DFT results

gaseous RhF5, name: rhodium pentafluoride by ωB97X-D3(BJ) → Rh partial atomic charge (Hirshfeld) 0.99 e, Hirshfeld q_min(F) -0.25 e, most positive Hirshfeld charge on a single F atom -0.13 e, Hirshfeld ρs(Rh) 1.26, minimum Hirshfeld atomic spin population ρs(F) 0.07, maximum Hirshfeld atomic spin population for F 0.22
gaseous RhCl4, name: rhodium tetrachloride by ωB97X-D3(BJ) → Rh partial atomic charge (Hirshfeld) 0.53 e, Hirshfeld q_min(Cl) -0.17 e, most positive Hirshfeld charge on a single Cl atom -0.10 e, Hirshfeld ρs(Rh) 0.60, minimum Hirshfeld atomic spin population ρs(Cl) 0.04, maximum Hirshfeld atomic spin population for Cl 0.16
gaseous Rh(EtCp)(CO)⁻, doublet, anion of: carbonyl(ethylcyclopentadienyl)rhodium by ωB97X-D3(BJ) → Rh partial atomic charge (Hirshfeld) 0.03 e, Hirshfeld fragment charge q(EtCp) -0.62 e, net Hirshfeld charge on coordinated CO -0.41 e, Hirshfeld ρs(Rh) 0.76, Hirshfeld spin population on the ethylcyclopentadienyl ligand 0.13, integrated spin density on the CO ligand (Hirshfeld partitioning) 0.11
gaseous RhI3, name: rhodium triiodide by ωB97X-D3(BJ) (remark: a ground state's spin is unsure) → Rh partial atomic charge (Hirshfeld) 0.24 e, Hirshfeld charge on each I atom -0.08 e
gaseous Rh(acac)(C2H4)⁺, doublet, cation of: (acetylacetonato)(ethylene)rhodium by ωB97X-D3(BJ) → Rh partial atomic charge (Hirshfeld) 0.69 e, sum of Hirshfeld atomic charges over the acetylacetonate ligand 0.11 e, Hirshfeld charge on the C2H4 ligand 0.20 e, Hirshfeld ρs(Rh) 0.96, Hirshfeld spin population on the acetylacetonato ligand 0.03, Hirshfeld spin population on the ethylene ligand 0.01
gaseous Rh(MeCp)(C4H6)⁺, doublet, cation of: (butadiene)(methylcyclopentadienyl)rhodium by ωB97X-D3(BJ) → Rh partial atomic charge (Hirshfeld) 0.44 e, total Hirshfeld charge of the CH₃C₅H₄ fragment 0.30 e, Hirshfeld charge on the butadiene ligand 0.26 e, Hirshfeld ρs(Rh) 0.48, spin population on the MeCp fragment from Hirshfeld analysis 0.28, Hirshfeld spin population on the butadiene ligand 0.24
gaseous RhCp(CO)(NCMe), name: (acetonitrile)(carbonyl)(cyclopentadienyl)rhodium by ωB97X-D3(BJ) → Rh partial atomic charge (Hirshfeld) 0.19 e, Hirshfeld partial charge on the cyclopentadienyl (Cp) ligand -0.18 e, net Hirshfeld charge on coordinated CO -0.15 e, Hirshfeld charge on the acetonitrile ligand 0.13 e
gaseous Rh(thd)(CO)⁺, doublet, cation of: carbonyl(2,2,6,6-tetramethyl-3,5-heptanedionato)rhodium by ωB97X-D3(BJ) → Rh partial atomic charge (Hirshfeld) 0.67 e, Hirshfeld charge on the 2,2,6,6-tetramethyl-3,5-heptanedionato ligand 0.17 e, net Hirshfeld charge on coordinated CO 0.17 e, Hirshfeld ρs(Rh) 0.97, Hirshfeld spin population on the 2,2,6,6-tetramethyl-3,5-heptanedionato ligand 0.02, integrated spin density on the CO ligand (Hirshfeld partitioning) 0.00
gaseous RhCl2Br⁻, quartet, anion of: bromodichlororhodium by ωB97X-D3(BJ) (remark: a ground state's spin is unsure) → Rh partial atomic charge (Hirshfeld) 0.34 e, Hirshfeld charge on each Cl atom -0.45 e, Br partial atomic charge (Hirshfeld) -0.44 e, Hirshfeld ρs(Rh) 2.40, Hirshfeld spin population per Cl atom 0.20, Hirshfeld ρs(Br) 0.21
gaseous Rh(acac)2⁺, singlet, cation of: bis(acetylacetonato)rhodium by ωB97X-D3(BJ) (remark: a ground state's spin is unsure) → Rh partial atomic charge (Hirshfeld) 0.74 e, Hirshfeld charge on each acetylacetonato ligand 0.13 e
gaseous RhFCl⁺, triplet, cation of: chlorofluororhodium by ωB97X-D3(BJ) (remark: a ground state's spin is unsure) → Rh partial atomic charge (Hirshfeld) 1.01 e, F partial atomic charge (Hirshfeld) -0.14 e, Cl partial atomic charge (Hirshfeld) 0.12 e, Hirshfeld ρs(Rh) 1.23, Hirshfeld ρs(F) 0.26, Hirshfeld ρs(Cl) 0.52
gaseous RhMeCl2⁻, doublet, anion of: dichloro(methyl)rhodium by ωB97X-D3(BJ) → Rh partial atomic charge (Hirshfeld) 0.14 e, Hirshfeld charge on the CH₃ ligand -0.24 e, Hirshfeld charge on each Cl atom -0.45 e, Hirshfeld ρs(Rh) 0.92, CH3 spin population (Hirshfeld) -0.04, Hirshfeld spin population per Cl atom 0.06